Computed values

Crystal	Space group	Case	Functional	Remark	Result
BGeLiO4 (100) surface	I-4	11.4 Å thick layer	HSE06@PBE	-	calculated band gap 5.19 eV
Hg3S8Zn5	Pm	-	LDA	-	energy of formation -0.62 eV/atom
Ni2S2Tl (101) surface	I4/mmm	3.6 Å thick layer	PBEsol	-	surface energy 0.46 J/m2
AlAs2B	R3m	neutral As vacancy (V(As)) (next to 1 Al and 3 B), 28-atom cell, μi = μi(pure element)	LDA	-	defect formation energy 3.84 eV
HfZr2TiSi4	Pm	neutral Ti vacancy, 32-atom cell	PBEsol	-	density of states within about 0.4 eV of the Fermi level 0.399 states/eV per atom
GeHfN8Si4	Pm	-	optB86b-vdW	doubtful: it includes the strain energy of another functional's geometry	energy of formation -1.02 eV/atom
AlIrMnTa	F-43m	-	LDA	-	shear modulus (Hill average) 130.2 GPa; Young's modulus (Hill average) 336.4 GPa; elastic constant C11 442.4 GPa; elastic constant C12 181.9 GPa; elastic constant C44 130.2 GPa; Poisson's ratio (Hill average) 0.291
AgAuIn	F-43m	-	PET-OMat-S (machine-learned potential)	-	volume 23.1 Å³/atom